Relaxed structures from a DFT study of interstitial B in GaAl3P4 (P-43m)

They can include metastable forms and reference structures, such as a clean host or a free molecule. Learned potentials proposed many of the starting structures, and made any amorphous part.

A periodic cell (Al36BGa12P48, charge +3), relaxed in r2SCAN with forces of up to 0.13 eV/Å left:
97
Lattice="5.4726 10.9453 5.4726 5.4726 5.4726 -10.9453 -5.4726 10.9453 -5.4726" pbc="T T T"
P 1.516 17.925 -14.861
B 2.35 18.782 -13.301
P 3.917 17.923 -12.461
P 1.349 15.009 -12.296
Al 2.733 13.638 -10.952
Ga 0.001 10.945 -10.943
Al -2.733 13.682 -10.949
Ga -0.003 16.408 -10.942
Al 2.752 19.161 -10.764
P 4.074 9.609 -9.617
P 1.362 12.315 -9.571
P -1.366 15.047 -9.58
P 4.079 15.028 -9.575
P 1.355 17.762 -9.547
P 4.147 20.555 -9.546
Al 5.289 8.214 -8.219
Al 2.703 10.932 -8.217
Al -2.729 10.96 -8.23
Al 0.002 13.688 -8.213
Al 5.5 13.682 -8.205
Al 2.754 16.42 -8.187
Al 0.014 19.163 -8.19
Al 5.477 19.155 -8.178
Al 2.745 21.883 -8.178
Al 5.48 24.581 -8.209
P 6.974 9.406 -6.971
P 4.091 12.315 -6.88
P 1.392 15.04 -6.86
P 4.068 6.813 -6.827
P 1.361 9.568 -6.847
P -1.371 12.313 -6.845
P 6.844 15.061 -6.845
P 4.109 17.791 -6.836
P 1.376 20.522 -6.835
P 6.844 20.526 -6.84
P 4.102 23.26 -6.836
Ga 10.764 16.233 -5.64
Al 2.7 8.195 -5.479
Ga 0.01 10.949 -5.493
Al 2.734 13.689 -5.467
Al 8.205 13.678 -5.503
Al -2.649 13.765 -5.517
Ga 5.469 16.418 -5.47
Ga 0.08 16.494 -5.539
Al 2.76 19.174 -5.468
Al 8.174 19.151 -5.468
Ga 5.318 11.083 -5.329
P -1.279 15.135 -4.192
P 1.37 6.82 -4.104
P -1.33 9.534 -4.146
P 4.091 9.541 -4.104
P 1.369 12.302 -4.109
P 6.875 12.308 -4.104
P 4.11 15.04 -4.114
P 9.562 15.024 -4.071
P 1.405 17.811 -4.105
P 6.831 17.784 -4.103
P 4.114 20.532 -4.1
Al 0.022 2.74 -2.762
Al 0.046 13.762 -2.823
Al 2.747 16.41 -2.75
Al -2.648 16.458 -2.823
Al 0.006 19.147 -2.757
Al 2.747 5.468 -2.745
Al -0.003 8.165 -2.746
Al -2.724 10.753 -2.75
Al 2.747 10.962 -2.735
Al 5.469 13.684 -2.739
Al 8.17 16.412 -2.736
Al 5.462 19.149 -2.74
P 1.371 4.101 -1.373
P -1.372 6.828 -1.379
P 4.1 6.861 -1.396
P 1.376 9.557 -1.403
P 4.117 12.307 -1.379
P 1.373 15.046 -1.373
P 6.838 15.034 -1.372
P -1.359 17.786 -1.373
P 4.104 17.774 -1.383
P 1.401 20.513 -1.375
Ga 0.012 5.479 -0.021
Al 2.759 8.202 0.006
Ga 5.483 10.946 -0.003
Al 2.762 13.684 -0.027
Ga 0.022 16.424 -0.013
Ga 5.468 16.408 -0.009
Al 2.743 19.112 -0.005
Ga 0.164 10.772 0.163
P 1.369 6.839 1.363
P 4.112 9.581 1.365
P 1.38 12.346 1.367
P 6.847 12.316 1.359
P 4.106 15.041 1.362
P 1.38 17.772 1.367
Al 2.744 10.931 2.729
Al 2.741 16.396 2.729
P 4.098 12.349 4.094

A periodic cell (Al36BGa12P48, charge -1), relaxed in r2SCAN:
97
Lattice="5.4726 10.9453 5.4726 5.4726 5.4726 -10.9453 -5.4726 10.9453 -5.4726" pbc="T T T"
P 1.374 17.796 -15.039
Al 2.737 16.416 -13.674
Al 2.738 21.879 -13.67
P 1.36 15.044 -12.327
P 4.1 17.791 -12.311
Al 2.735 13.647 -11
Ga 5.469 5.481 -10.934
Al 2.74 8.207 -10.918
Ga 0.008 10.968 -10.934
Ga 0.013 16.426 -10.936
Ga 5.468 16.421 -10.943
Al 2.75 19.138 -10.895
P 4.13 14.955 -9.67
P 4.134 20.639 -9.685
P 4.111 9.584 -9.561
P 1.377 12.334 -9.568
P -1.376 15.046 -9.585
P 1.415 17.707 -9.54
P 6.806 17.807 -9.531
Al 5.537 19.376 -8.271
Al 2.727 5.492 -8.214
Al 0.027 8.209 -8.198
Al 5.48 8.215 -8.192
Al -2.755 10.978 -8.17
Al 2.743 10.96 -8.202
Al -0.041 13.66 -8.207
Al 5.492 13.681 -8.212
Al 2.772 16.203 -8.203
Al 8.194 16.423 -8.178
Al 0.064 19.135 -8.193
Al 2.742 21.879 -8.199
Al 5.473 24.627 -8.216
P 3.571 18.671 -7.333
P 4.104 6.844 -6.842
P 1.388 9.584 -6.831
P 6.853 9.566 -6.815
P -1.393 12.322 -6.813
P 4.109 12.329 -6.838
P 1.301 14.974 -6.822
P 6.889 15.001 -6.833
B 4.134 16.991 -6.847
P 9.574 17.802 -6.832
P 1.257 20.645 -6.804
P 6.903 20.578 -6.81
P 4.102 23.266 -6.84
Al 2.729 2.738 -5.468
Ga 0.007 5.477 -5.474
Al -2.726 8.23 -5.471
Al 2.757 8.213 -5.463
Ga 0.006 10.951 -5.469
Ga 5.48 10.952 -5.464
Al 2.736 13.682 -5.456
Al 8.236 13.663 -5.47
Ga 5.461 16.341 -5.488
Ga 0.014 16.428 -5.48
Al -2.731 13.704 -5.448
Al 2.665 19.404 -5.371
P 1.38 6.847 -4.101
P -1.359 9.586 -4.098
P 4.138 9.56 -4.091
P 1.375 12.303 -4.089
P 6.851 12.319 -4.09
P 4.108 15.008 -4.06
P -1.351 15.064 -4.09
P 9.573 15.056 -4.097
P 1.409 17.817 -4.125
P 6.827 17.782 -4.114
P 4.139 20.596 -4.02
Al -2.711 5.489 -2.756
Al 0.012 19.182 -2.771
Al -0.002 2.757 -2.721
Al 2.748 5.472 -2.735
Al 0.021 8.223 -2.734
Al 2.752 10.931 -2.738
Al 0.007 13.68 -2.728
Al 5.469 13.665 -2.709
Al 2.764 16.428 -2.747
P 1.376 4.115 -1.36
P -1.346 6.835 -1.402
P 4.114 6.849 -1.374
P 1.385 9.585 -1.36
P 4.037 12.358 -1.358
P 1.374 15.076 -1.39
P 6.846 15.053 -1.37
P -1.361 17.828 -1.428
P 4.112 17.804 -1.365
P 1.359 20.529 -1.363
Ga 0.016 16.498 -0.083
Ga 0.003 5.476 0.004
Al 2.747 8.208 0.006
Ga 5.387 11.03 0.019
Al 2.69 13.704 0.018
P 1.384 6.83 1.37
P 4.082 9.605 1.375
P 6.825 12.337 1.387
P 4.104 15.05 1.359
P 1.383 17.806 1.355

A periodic cell (Al36BGa12P48, charge +2, atomic moments summing to 0.5 μB), relaxed in r2SCAN with forces of up to 0.14 eV/Å left:
97
Lattice="5.4726 10.9453 5.4726 5.4726 5.4726 -10.9453 -5.4726 10.9453 -5.4726" pbc="T T T"
B 2.377 18.798 -13.334
P 1.369 15.033 -12.32
Ga 0.016 10.953 -10.959
Al -2.715 13.698 -10.966
Al 2.752 13.662 -10.97
Ga 0.015 16.425 -10.962
Ga 5.513 16.362 -10.902
Al 2.767 19.173 -10.818
P 4.11 9.618 -9.636
P 1.385 12.326 -9.595
P 4.097 15.046 -9.594
P -1.346 15.065 -9.598
P 1.376 17.782 -9.572
P 4.161 20.567 -9.583
Al 0.016 8.222 -8.232
Al 5.34 8.225 -8.234
Al -2.711 10.976 -8.239
Al 2.742 10.955 -8.237
Al 0.031 13.707 -8.235
Al 5.517 13.698 -8.232
Al 2.768 16.43 -8.208
Al 0.025 19.175 -8.21
Al 5.499 19.169 -8.213
Al 2.762 21.904 -8.214
Al 5.493 24.604 -8.228
P 6.983 9.468 -6.982
P 1.389 9.588 -6.872
P -1.343 12.338 -6.876
P 4.142 12.31 -6.891
P 1.409 15.059 -6.868
P 6.867 15.077 -6.87
P 4.126 17.81 -6.862
P 1.395 20.54 -6.862
P 6.863 20.54 -6.862
P 4.121 23.272 -6.854
P 4.091 6.831 -6.849
Al 2.722 8.211 -5.495
Ga 0.034 10.975 -5.521
Al 2.778 13.692 -5.502
Al 8.227 13.696 -5.518
Al -2.647 13.76 -5.532
Ga 5.492 16.437 -5.497
Ga 10.891 16.357 -5.508
Ga 0.076 16.492 -5.529
Al 2.771 19.186 -5.491
Al 8.209 19.163 -5.495
Ga 5.423 10.971 -5.431
P -1.315 9.569 -4.166
P -1.285 15.124 -4.188
P 1.383 6.834 -4.129
P 4.107 9.555 -4.121
P 1.401 12.327 -4.14
P 6.883 12.304 -4.15
P 9.579 15.043 -4.091
P 4.133 15.059 -4.138
P 1.415 17.833 -4.115
P 6.857 17.801 -4.124
P 4.126 20.542 -4.116
P -3.962 12.438 -3.999
Al 0.035 2.75 -2.768
Al 2.765 5.489 -2.763
Al 0.02 8.198 -2.769
Al -2.708 10.798 -2.768
Al 2.76 10.971 -2.76
Al 5.492 13.683 -2.778
Al 0.062 13.756 -2.829
Al 2.768 16.43 -2.77
Al 8.19 16.421 -2.753
Al -2.645 16.472 -2.829
Al 0.033 19.195 -2.759
P -1.476 12.437 -1.515
P 1.395 4.119 -1.399
P -1.353 6.852 -1.404
P 4.116 6.877 -1.403
P 1.365 9.606 -1.416
P 4.131 12.326 -1.404
P 6.849 15.043 -1.393
P 1.397 15.066 -1.4
P -1.336 17.816 -1.401
P 4.125 17.795 -1.4
P 1.41 20.562 -1.368
Ga 0.037 5.498 -0.048
Al 2.76 8.246 -0.025
Ga 5.502 10.966 -0.027
Al 2.766 13.694 -0.043
Ga 0.04 16.445 -0.044
Ga 5.477 16.413 -0.024
Al 2.76 19.145 -0.03
P 1.394 6.864 1.332
P 4.129 9.606 1.344
P 1.377 12.347 1.33
P 6.865 12.332 1.343
P 4.116 15.048 1.35
P 1.397 17.796 1.345
Al 2.763 10.964 2.71
Al 2.757 16.419 2.71
P 4.137 12.347 4.096

A periodic cell (Al18BGa6P24, charge +3), relaxed in r2SCAN with forces of up to 0.15 eV/Å left:
49
Lattice="-5.4726 -5.4726 5.4726 -5.4726 5.4726 5.4726 -5.4726 0 -10.9453" pbc="T T T"
P -6.842 -1.354 -9.547
P -6.888 1.34 -6.818
Al -8.203 -2.738 -5.582
Ga -5.408 0.056 -5.536
Al -8.24 2.732 -5.476
P -4.124 1.341 -4.058
P -9.596 1.372 -4.121
P -9.449 -3.978 -3.973
P -6.952 -1.489 -3.986
Al -10.945 2.729 -2.757
B -8.202 -2.756 -2.737
Al -11.069 -2.74 -2.731
Al -2.724 -0.003 -2.707
Al -8.212 0.107 -2.737
Al -5.48 2.73 -2.715
P -6.979 -3.972 -1.51
P -9.471 -1.488 -1.487
P -15.038 -1.35 -1.372
P -12.3 1.341 -1.411
P -6.826 1.37 -1.351
P -4.083 -1.361 -1.35
P -9.592 4.054 -1.348
Ga -5.471 -0.008 0.009
Al -8.18 2.732 0.004
Al -8.224 -2.738 0.108
Ga -11.009 0.055 0.057
P -12.299 -1.416 1.345
P -9.535 1.34 1.344
P -6.838 -1.362 1.38
P -4.119 1.376 1.368
P -6.856 4.126 1.369
Al -5.477 -2.726 2.736
Al -13.686 -0.111 2.733
Al -8.181 0.006 2.749
Al -2.77 0.005 2.723
Al -10.823 2.734 2.73
Al -5.474 2.74 2.735
P -6.847 -4.065 4.113
P -9.579 -1.356 4.075
P -4.114 -1.363 4.09
P -6.829 1.375 4.103
Ga -5.576 5.393 5.383
Al -8.238 -2.731 5.486
Ga -5.476 -0.007 5.463
Al -8.181 2.742 5.458
Ga -10.834 -0.083 5.568
P -6.864 -1.359 6.822
P -9.572 1.411 6.835
Al -8.224 -0.004 8.182

A periodic cell (Al18BGa6P24, charge +3), relaxed in r2SCAN with forces of up to 0.31 eV/Å left:
49
Lattice="-5.4726 -5.4726 5.4726 -5.4726 5.4726 5.4726 -5.4726 0 -10.9453" pbc="T T T"
P -6.835 1.326 -6.872
Al -8.127 2.785 -5.594
Al -8.202 -2.808 -5.504
Ga -5.486 0.006 -5.479
P -6.796 -1.457 -4.168
P -9.57 -4.146 -4.143
P -4.084 1.317 -4.126
P -9.465 1.422 -4.045
B -8.185 2.071 -2.871
Al -10.934 -2.809 -2.777
Al -8.205 -0.296 -2.762
Al -2.704 -0.027 -2.762
Al -11.014 2.786 -2.678
P -6.988 1.474 -1.57
P -9.608 -1.467 -1.357
P -4.059 -1.443 -1.433
P -12.311 1.314 -1.408
P -9.582 4.122 -1.386
Ga -10.919 -0.002 -0.053
Al -8.19 -2.81 -0.027
Al -8.287 2.788 0.046
Ga -5.228 -0.293 0.186
P -9.565 1.32 1.343
P -4.087 1.348 1.344
P -6.822 4.066 1.345
P -12.309 -1.374 1.35
P -6.859 -1.426 1.357
Al -10.837 -2.691 2.632
Al -5.463 -2.815 2.707
Al -13.678 0.01 2.716
Al -8.208 -0.034 2.711
Al -2.713 -0.034 2.708
Al -10.938 2.664 2.716
Al -5.464 2.699 2.709
P -6.826 -4.15 4.082
P -9.56 -1.393 4.09
P -4.062 -1.434 4.053
P -12.297 1.326 4.084
P -6.831 1.341 4.073
P -4.109 4.078 4.066
Ga -5.659 -0.272 5.247
Al -8.2 -2.791 5.413
Ga -10.939 -0.035 5.448
Ga -5.461 5.441 5.445
Al -8.19 2.676 5.472
P -6.855 -1.438 6.842
P -9.571 1.324 6.806
P -6.832 4.075 6.804
Al -8.217 -0.028 8.17

A periodic cell (Al18BGa6P24, charge +1), relaxed in r2SCAN with forces of up to 0.49 eV/Å left:
49
Lattice="-5.4726 -5.4726 5.4726 -5.4726 5.4726 5.4726 -5.4726 0 -10.9453" pbc="T T T"
Ga -5.449 -0.005 -10.886
P -6.851 -1.335 -9.528
Al -8.146 -0.046 -8.031
P -6.777 1.401 -6.794
P -9.569 -1.389 -6.732
Al -8.163 -2.762 -5.454
Ga -5.381 0.037 -5.491
Al -8.199 2.745 -5.474
P -6.776 -1.36 -4.153
P -9.651 1.384 -4.181
P -9.537 -4.102 -4.08
Al -8.276 -0.018 -2.924
Al -2.635 0.01 -2.842
Al -10.91 -2.737 -2.737
Al -10.939 2.752 -2.744
P -6.981 1.552 -1.751
P -3.992 -1.448 -1.594
P -9.499 -1.354 -1.418
P -12.3 1.375 -1.407
P -9.534 4.109 -1.384
P -15.043 -1.35 -1.336
Ga -5.524 0.097 -0.911
Ga -10.911 0.013 -0.098
Al -8.057 -2.632 -0.031
Al -8.175 2.735 -0.041
B -5.487 0.026 1.059
P -9.45 -4.028 1.308
P -12.292 -1.285 1.28
P -9.499 1.299 1.294
P -6.769 4.062 1.32
P -6.702 -1.326 1.599
P -4.152 1.254 1.635
Al -10.881 -2.625 2.555
Al -10.896 2.668 2.603
Al -13.633 0.019 2.739
Al -8.228 0.03 2.837
Al -5.435 -2.806 2.916
Al -5.522 2.769 2.863
P -9.585 -1.409 4.11
P -12.237 1.396 4.082
P -6.869 -4.171 4.171
P -6.913 1.415 4.192
Al -8.299 -2.839 5.514
Ga -10.908 0.009 5.461
Ga -5.561 -0.031 5.49
Al -8.26 2.794 5.559
P -6.908 -1.443 6.861
P -9.606 1.379 6.884
Al -8.216 -0.007 8.211

A periodic cell (Al36BGa12P48, charge +1), relaxed in r2SCAN with forces of up to 0.13 eV/Å left:
97
Lattice="5.4726 10.9453 5.4726 5.4726 5.4726 -10.9453 -5.4726 10.9453 -5.4726" pbc="T T T"
P 1.356 17.786 -15.051
Al 2.721 16.422 -13.676
P 4.08 12.289 -12.332
P 1.343 15.041 -12.332
Ga 5.415 10.858 -10.992
Al 2.709 13.659 -10.981
Ga -0.028 16.394 -10.963
Al 2.718 19.168 -10.989
Al -2.716 13.639 -10.863
P 1.319 17.802 -9.65
P 4.02 9.512 -9.586
P 1.371 12.307 -9.574
P 4.086 15.036 -9.639
P 4.069 20.581 -9.648
P 6.812 23.254 -9.551
P -1.346 15.034 -9.543
Al 5.444 13.582 -8.363
Al 2.651 16.394 -8.346
Al 5.479 19.245 -8.347
Al 5.45 8.202 -8.224
Al -2.728 10.92 -8.177
Al 2.729 10.945 -8.199
Al 0.03 13.673 -8.181
Al 2.735 21.903 -8.219
Al 8.18 21.861 -8.199
Al 5.438 24.615 -8.201
Al 2.758 5.406 -8.081
Al -0.055 8.258 -8.052
P 6.966 14.903 -7.153
P 3.962 17.929 -7.133
P 6.816 9.59 -6.872
P 4.117 12.34 -6.852
P 1.399 20.501 -6.867
P 4.1 6.852 -6.827
P 1.382 9.613 -6.788
P -1.357 12.313 -6.831
P 1.41 15.07 -6.835
P 9.526 17.755 -6.833
P 6.803 20.485 -6.833
P 4.087 23.249 -6.819
Ga 5.466 16.413 -6.37
Ga 5.47 10.952 -5.478
Al -2.741 13.67 -5.473
Al 8.186 13.694 -5.479
Al 2.837 13.774 -5.454
Ga 0.008 16.417 -5.473
Ga 10.928 16.412 -5.463
Al 2.748 19.148 -5.462
Al 8.093 19.051 -5.453
Ga 5.465 21.88 -5.458
Ga -0.004 5.468 -5.402
Al -2.758 8.24 -5.392
Al 2.735 8.207 -5.446
Ga 0.03 10.999 -5.432
B 5.457 16.408 -4.419
P 1.379 6.842 -4.07
P -1.35 9.612 -4.076
P 4.109 9.585 -4.102
P 6.822 12.339 -4.099
P 1.438 12.39 -4.097
P -1.37 15.05 -4.118
P 9.538 15.054 -4.095
P 1.394 17.772 -4.097
P 4.117 20.496 -4.081
P 4.181 15.129 -3.854
P 6.731 17.703 -3.865
Al 2.738 5.448 -2.723
Al -0.011 8.203 -2.725
Al 5.471 8.202 -2.748
Al 2.741 10.946 -2.741
Al 0.002 13.7 -2.746
Al 0.015 19.158 -2.746
Al 5.53 13.633 -2.597
Al 2.693 16.479 -2.6
P 1.356 4.059 -1.388
P 4.113 6.829 -1.382
P 1.368 9.576 -1.382
P -1.376 12.33 -1.392
P -1.4 17.819 -1.405
P 4.1 12.279 -1.339
P 6.859 15.018 -1.25
P 1.329 15.06 -1.344
P 4.077 17.809 -1.253
P 1.361 20.511 -1.343
Al 2.729 8.185 -0.033
Ga 5.518 10.915 -0.025
Ga -0.008 10.951 -0.036
Al 2.738 13.693 -0.017
Ga -0.029 16.472 -0.028
P 1.349 6.756 1.272
P 4.152 9.541 1.299
P 1.369 12.323 1.326
P 6.836 12.269 1.404
P 4.087 15.026 1.392
Al 2.818 10.952 2.596
Al 2.722 5.468 2.707
Al 5.448 13.641 2.748

A periodic cell (Al18BGa6P24, charge +1), relaxed in r2SCAN with forces of up to 0.23 eV/Å left:
49
Lattice="-5.4726 -5.4726 5.4726 -5.4726 5.4726 5.4726 -5.4726 0 -10.9453" pbc="T T T"
P -6.656 -1.182 -9.666
Al -8.157 0.022 -8.225
P -9.537 -1.361 -6.869
P -6.878 1.42 -6.827
Al -8.234 -2.765 -5.488
Ga -10.938 -0.026 -5.464
Ga -5.52 0.004 -5.478
B -10.857 -5.362 -5.373
Al -8.241 2.78 -5.427
P -9.698 -4.198 -4.22
P -12.342 -1.359 -4.061
P -6.871 -1.39 -4.106
P -9.574 1.362 -4.106
Al -10.958 -2.763 -2.762
Al -2.797 0.074 -2.791
Al -10.899 2.776 -2.768
Al -13.704 0.029 -2.688
Al -8.208 0.001 -2.74
P -6.872 -4.099 -1.403
P -9.574 -1.386 -1.408
P -4.138 -1.367 -1.368
P -12.298 1.416 -1.404
P -6.853 1.372 -1.365
P -9.581 4.13 -1.358
P -15.14 -1.18 -1.181
Al -8.215 -2.728 -0.02
Ga -10.94 0.002 -0.039
Ga -5.515 -0.022 0.011
Al -8.226 2.735 -0.004
P -9.622 -4.056 1.342
P -4.072 1.331 1.347
P -6.827 4.114 1.338
P -6.846 -1.416 1.401
P -12.314 -1.339 1.369
P -9.577 1.357 1.359
Al -10.965 -2.714 2.745
Al -13.728 0.009 2.697
Al -8.215 -0.019 2.726
Al -10.96 2.721 2.712
Al -5.395 2.693 2.688
Al -5.445 -2.758 2.777
P -9.543 -1.405 4.106
P -6.832 1.337 4.108
Ga -6.759 4.198 4.185
P -6.657 -4.182 4.292
Ga -10.956 -0.019 5.412
Al -8.169 -2.753 5.502
Al -8.257 2.692 5.545
P -9.612 1.329 6.859

A periodic cell (Al36BGa12P48, charge -1), relaxed in r2SCAN with forces of up to 0.10 eV/Å left:
97
Lattice="5.4726 10.9453 5.4726 5.4726 5.4726 -10.9453 -5.4726 10.9453 -5.4726" pbc="T T T"
P 1.352 17.825 -15.062
Al -0.007 13.794 -13.695
Al 2.005 11.414 -12.947
P 4.07 12.365 -12.26
P 1.379 15.153 -12.326
P 4.093 23.256 -12.295
B 0.5 12.05 -11.444
Ga 5.438 10.961 -10.948
Al 2.759 13.812 -10.932
Ga -0.004 16.476 -10.949
Al 2.738 19.182 -10.927
Ga 5.482 21.891 -10.918
P 1.28 12.522 -9.674
P 4.054 9.584 -9.59
P 6.829 12.318 -9.57
P -1.397 15.139 -9.564
P 4.142 15.125 -9.563
P 1.37 17.818 -9.559
P 4.123 20.519 -9.536
P 6.786 23.295 -9.544
Al 2.635 11.01 -8.316
Al 5.45 18.981 -8.31
Al 2.729 5.456 -8.182
Al 5.447 8.237 -8.211
Al -2.735 10.954 -8.202
Al 8.205 10.955 -8.206
Al 5.462 13.699 -8.217
Al -0.049 13.762 -8.204
Al 2.715 16.413 -8.202
Al 2.846 21.933 -8.106
P 7.002 20.08 -7.003
P 1.348 9.608 -6.877
P -1.384 12.346 -6.851
P 4.065 12.319 -6.885
P 4.075 6.879 -6.844
P 6.834 9.591 -6.84
P 6.842 15.036 -6.832
P 1.349 15.061 -6.823
P 4.081 17.749 -6.831
P 1.403 20.535 -6.821
P 4.199 23.447 -6.755
Al 2.703 8.238 -5.478
Ga -5.42 10.923 -5.497
Ga -0.016 10.961 -5.482
Ga 5.47 10.964 -5.469
Al -2.768 13.71 -5.49
Al 2.727 13.68 -5.478
Ga -0.027 16.42 -5.462
Ga 5.471 16.394 -5.458
Al 2.675 19.068 -5.461
Ga 5.547 21.102 -5.537
Al 2.723 2.794 -5.432
Al -2.729 8.175 -5.426
Al 8.217 13.689 -5.448
Al 8.311 18.984 -5.445
P 1.333 6.86 -4.12
P -1.388 9.611 -4.098
P 4.098 9.589 -4.106
P 1.359 12.324 -4.102
P 6.888 12.301 -4.06
P -1.389 15.05 -4.106
P 4.106 15.019 -4.091
P 9.568 15.11 -4.132
P 1.335 17.742 -4.069
P 6.835 17.755 -4.068
P 4.013 20.341 -4.003
Al 2.706 5.536 -2.725
Al -0.049 8.194 -2.749
Al 5.482 8.242 -2.723
Al 2.728 10.949 -2.734
Al -2.735 11.021 -2.739
Al 0.008 13.709 -2.728
Al 5.493 13.666 -2.713
Al 2.737 16.389 -2.71
Al -0.004 19.143 -2.715
Al 5.462 19.062 -2.653
P 1.345 4.14 -1.381
P 4.102 6.876 -1.359
P 1.362 9.544 -1.405
P 4.102 12.307 -1.369
P -1.356 12.357 -1.361
P 1.41 20.483 -1.366
P 1.378 15.039 -1.335
P 6.828 15.055 -1.346
P 4.091 17.727 -1.306
Al 2.726 8.219 0.012
Ga 0.031 10.938 -0.049
Ga 5.488 10.959 0.01
Al 2.82 13.731 0.053
Ga 5.411 16.328 0.086
P 1.417 12.256 1.287
P 4.12 9.567 1.371
P 6.854 12.325 1.387
P 4.005 15.129 1.491
Al 2.745 10.927 2.736
Al 5.434 13.733 2.686
P 4.19 12.252 4.07

A periodic cell (Al18BGa6P24, charge -1), relaxed in r2SCAN with forces of up to 0.17 eV/Å left:
49
Lattice="-5.4726 -5.4726 5.4726 -5.4726 5.4726 5.4726 -5.4726 0 -10.9453" pbc="T T T"
P -6.878 1.355 -6.852
Al -8.304 -2.733 -5.691
Ga -5.533 -0.034 -5.47
Al -8.236 2.719 -5.479
B -9.686 -4.105 -4.948
P -6.914 -1.422 -4.165
P -4.146 1.354 -4.151
P -12.255 -1.429 -4.143
P -9.585 1.355 -4.122
P -9.045 -3.727 -3.279
Al -8.238 -0.04 -2.762
Al -2.791 -0.032 -2.802
Al -10.958 2.715 -2.777
Al -5.485 2.716 -2.753
Al -5.551 -2.765 -2.743
Al -13.626 -0.057 -2.747
Al -10.962 -2.668 -2.57
P -4.139 -1.398 -1.407
P -12.274 1.342 -1.406
P -6.859 1.337 -1.402
P -9.605 -1.272 -1.26
P -9.633 3.992 -1.297
Al -8.223 -2.755 -0.009
Ga -5.481 -0.023 -0.044
Al -8.222 2.664 0.02
Ga -10.967 0.059 0.084
P -6.846 -1.379 1.346
P -4.106 1.37 1.276
P -12.358 -1.375 1.396
P -9.574 1.365 1.441
P -6.848 4.059 1.359
Al -2.721 0.042 2.628
Al -5.471 -2.753 2.704
Al -8.204 -0.033 2.749
Al -5.473 2.676 2.69
Al -13.595 -0.159 3.017
P -6.898 -4.146 3.984
P -4.118 -1.268 3.952
P -4.09 4.021 4.015
P -9.568 -1.401 4.098
P -6.847 1.352 4.098
P -12.215 1.311 4.234
Al -8.175 -2.773 5.412
Ga -5.451 -0.011 5.433
Al -8.216 2.735 5.455
Ga -10.865 -0.041 5.55
P -6.828 4.098 6.785
P -9.509 1.342 6.869
Ga -10.948 -0.031 10.788

A periodic cell (Al36BGa12P48, charge -1), relaxed in r2SCAN with forces of up to 0.27 eV/Å left:
97
Lattice="5.4726 10.9453 5.4726 5.4726 5.4726 -10.9453 -5.4726 10.9453 -5.4726" pbc="T T T"
P 1.347 17.823 -15.038
Al -0.01 13.682 -13.67
P 1.354 15.11 -12.372
P 4.096 23.264 -12.305
Al 2.725 13.625 -11.141
Al 2.739 19.135 -10.957
Ga 5.47 5.492 -10.933
Al -2.721 13.662 -10.932
Ga 0.013 16.412 -10.936
Ga 5.471 21.891 -10.933
B 1.365 12.231 -10.398
P 4.071 15.006 -9.659
P 4.063 9.617 -9.574
P 6.842 12.319 -9.571
P 1.376 17.779 -9.568
P 4.093 20.51 -9.584
P 6.842 23.261 -9.561
P -1.354 15.031 -9.548
P 1.847 12.884 -8.74
Al 5.466 19.101 -8.256
Al 2.738 5.475 -8.208
Al 5.447 8.234 -8.207
Al 8.197 10.945 -8.193
Al 5.438 13.681 -8.23
Al 2.724 16.355 -8.226
Al 8.201 16.427 -8.208
Al 0.002 19.14 -8.196
Al 2.737 21.882 -8.202
Al 8.211 21.878 -8.203
Al 2.798 10.908 -8.027
Al -0.098 13.783 -7.961
P 6.825 15.051 -6.858
P 4.086 17.765 -6.867
P 6.831 20.446 -6.925
P 4.074 23.253 -6.866
P 4.11 6.842 -6.844
P 1.345 9.542 -6.816
P 6.838 9.574 -6.829
P -1.443 12.291 -6.788
P 9.572 17.798 -6.838
P 1.37 20.511 -6.835
P 4.201 12.301 -6.745
P 1.338 15.17 -6.708
Ga 5.49 21.842 -5.557
Ga 0.014 5.477 -5.47
Al 2.755 8.197 -5.475
Ga -0.002 10.947 -5.465
Al 2.739 13.69 -5.47
Al 8.2 13.695 -5.476
Ga 5.467 16.423 -5.476
Al 2.745 19.144 -5.465
Al 8.188 19.166 -5.483
Al -2.734 8.215 -5.448
Ga 5.532 10.942 -5.408
Al -2.768 13.698 -5.448
Ga -0.007 16.502 -5.367
P 1.412 6.834 -4.119
P -1.366 9.586 -4.087
P 4.117 9.566 -4.098
P 1.375 12.321 -4.106
P 6.875 12.33 -4.073
P -1.38 15.057 -4.081
P 4.107 15.058 -4.087
P 9.573 15.055 -4.108
P 6.841 17.791 -4.103
P 4.106 20.518 -4.118
P 1.379 17.843 -4.035
Al 0.066 8.217 -2.777
Al -0.004 2.741 -2.735
Al 2.748 5.469 -2.724
Al 2.752 10.948 -2.746
Al -2.741 10.986 -2.75
Al 0.004 13.686 -2.732
Al 5.49 13.694 -2.725
Al 2.744 16.429 -2.715
Al -0.005 19.188 -2.693
Al 5.459 19.15 -2.746
Al 2.731 21.869 -2.747
P -1.275 6.831 -1.47
P 1.366 4.109 -1.367
P 1.393 9.587 -1.388
P -1.356 12.318 -1.38
P 4.11 12.323 -1.379
P 1.371 15.056 -1.366
P 6.863 15.052 -1.353
P 4.106 17.8 -1.352
P 4.101 6.849 -1.346
P 1.372 20.539 -1.338
Ga 0 5.489 -0.008
Al 2.729 8.218 0.002
Ga 0.003 10.921 -0.007
Ga 5.474 10.946 -0.001
Al 2.744 13.684 -0.005
P 1.381 12.296 1.331
P 4.103 9.583 1.377
P 6.839 12.312 1.379
P 4.111 15.052 1.357
